Computed values

W substituting for V in MgVO3 (space group Cmcm) (1 in 8) was studied in AM05, where its theoretical energy of the lowest unoccupied state relative to the highest occupied state equals 0.167 eV.

Within HSE06, a substitutional lead impurity at the antimony site in a sheet of CoSb2O3Br2 (25% Pb doping) (remark: not the ground state) is found to have a theoretical energy of the lowest unoccupied state relative to the highest occupied state of 1.858 eV, a net spin magnetisation per cell of 7 Bohr magnetons and a largest single-site spin moment (m_max) of 2.990 Bohr magnetons.

A neutral arsenic vacancy (site 1 of 2) in In7P2As2Sb3 (space group P1) (periodic cell with 28 atoms) was studied in HSE06, where its theoretical energy of the lowest unoccupied state relative to the highest occupied state equals 0.000 eV.

Within HSE06, a neutral antimony vacancy (site 4 of 4) in In5Ga3As4Sb4 (space group P1) (periodic cell with 32 atoms) is found to have a theoretical energy of the lowest unoccupied state relative to the highest occupied state of 0.000 eV.

Within BLYP, In3As2Sb (space group Pmm2) is found to have a theoretical energy of the lowest unoccupied state relative to the highest occupied state of 0.000 eV.

Within HISS, a neutral cobalt vacancy in Ca2CoCuN2 (space group Pmmm) (periodic cell with 24 atoms) is found to have a theoretical energy of the lowest unoccupied state relative to the highest occupied state of 1.773 eV, a net spin magnetisation per cell of 3 Bohr magnetons and a largest single-site spin moment (m_max) of 2.324 Bohr magnetons.

Within PBEsol, neutral antisite indium on the antimony sublattice (site 4 of 6) in In2GaSb3 (space group P3m1) (periodic cell with 36 atoms) is found to have a theoretical energy of the lowest unoccupied state relative to the highest occupied state of 0.000 eV.

Within DD-RSH-CAM, a substitutional antimony impurity at the selenium site in MgPb2S2Se (space group I4/mmm) (substituted fraction x = 1/5) is found to have a theoretical energy of the lowest unoccupied state relative to the highest occupied state of 0.000 eV.

N substituting for O (site 2 of 3) in Cs2LiMnO4 (space group Cmc21) (1 in 16) was studied in PBEsol, where its theoretical energy of the lowest unoccupied state relative to the highest occupied state equals 0.102 eV.

Within optB88-vdW, Ga4GeSb2Te (space group I-42m) is found to have a theoretical energy of the lowest unoccupied state relative to the highest occupied state of 0.000 eV.

Within r2SCAN0, O substituting for F in Fr2NaTlF6 (space group Fm-3m) (4.17% O) is found to have a theoretical energy of the lowest unoccupied state relative to the highest occupied state of 5.178 eV, a net spin magnetisation per cell of 1 Bohr magnetons and a largest single-site spin moment (m_max) of 0.786 Bohr magnetons.

Within PBEsol, Nb substituting for Ti in Ti3InN (space group R-3m) (1 in 21) is found to have a theoretical energy of the lowest unoccupied state relative to the highest occupied state of 0.000 eV.

Within PBEsol, a substitutional nitrogen impurity at the phosphorus site (next to 4 Ga) in In2Ga4P5As (space group R3) (substituted fraction x = 1/10) is found to have a theoretical energy of the lowest unoccupied state relative to the highest occupied state of 0.000 eV.

A substitutional zinc impurity at the vanadium site in TaVO5 (space group Pnma) (substituted fraction x = 1/4) was studied in DD-r2SCANH, where its theoretical energy of the lowest unoccupied state relative to the highest occupied state equals 0.000 eV, its net spin magnetisation per cell equals 3 Bohr magnetons and its largest single-site spin moment (m_max) equals 1.072 Bohr magnetons.

Within HSE06, neutral interstitial copper in Al5PAs2Sb2 (space group R3m) (periodic cell with 40 atoms) is found to have a theoretical energy of the lowest unoccupied state relative to the highest occupied state of 0.000 eV.

Within r2SCAN+rVV10, a substitutional oxygen impurity at the sulfur site in stannite CZTS (substituted fraction x = 1/16) is found to have a theoretical energy of the lowest unoccupied state relative to the highest occupied state of 0.126 eV.

A neutral tin vacancy (site 3 of 3) in PbSnS2 (space group C2/m) (periodic cell with 48 atoms) was studied in PBEsol, where its theoretical energy of the lowest unoccupied state relative to the highest occupied state equals 0.000 eV.

A substitutional iridium impurity at the palladium site in Cu3Au-type Pd3Sn (substituted fraction x = 1/24) was studied in GAM, where its theoretical energy of the lowest unoccupied state relative to the highest occupied state equals 0.000 eV.

Within RS-DDH, a substitutional potassium impurity at the sodium site in NaAgF4 (space group Fmmm) (substituted fraction x = 1/4) is found to have a theoretical energy of the lowest unoccupied state relative to the highest occupied state of 5.090 eV.

A substitutional manganese impurity at the copper site in stannite CZTSe (substituted fraction x = 1/8) was studied in PBEsol (remark: doubtful: the moment doesn't fit the electron count, so bands are partly filled on this k-mesh), where its theoretical energy of the lowest unoccupied state relative to the highest occupied state equals 0.000 eV.

A substitutional bismuth impurity at the tin site (site 3 of 6) in SiSn (space group Pm) (substituted fraction x = 1/12) was studied in PBEsol, where its theoretical energy of the lowest unoccupied state relative to the highest occupied state equals 0.000 eV.

A substitutional nitrogen impurity at the oxygen site (3-fold site) in LuBiO4 (space group C2/c) (substituted fraction x = 1/16) was studied in HSE06, where its theoretical energy of the lowest unoccupied state relative to the highest occupied state equals 1.713 eV, its net spin magnetisation per cell equals 1 Bohr magnetons and its largest single-site spin moment (m_max) equals 0.768 Bohr magnetons.

Neutral interstitial oxygen in In6PAs5 (space group R3) (periodic cell with 24 atoms) was studied in SCAN+rVV10, where its theoretical energy of the lowest unoccupied state relative to the highest occupied state equals 0.121 eV.

Neutral interstitial hydrogen in RbKSn2Bi2 (space group P3m1) (periodic cell with 24 atoms) was studied in PBEsol, where its theoretical energy of the lowest unoccupied state relative to the highest occupied state equals 0.000 eV.